BaS4Sc4Se4Sr (space group C222), at 4 GPa | HSE06 (remark: without LO-TO splitting) | highest optical phonon frequency at Γ 406 cm⁻¹
BaAgBi (space group P-6m2), on the lattice of BaAgSb | HSE06 | calculated band gap 0.00 eV